Computed values

We ran optB86b-vdW on Ba3 O2 P2 Se6 (P-3m1) and found that its computed band gap is 1.05 eV.
When SrCaMg4Al2Sn2 (Amm2) is calculated with hybrid DFT (HSE06), the computed band gap is 0.00 eV.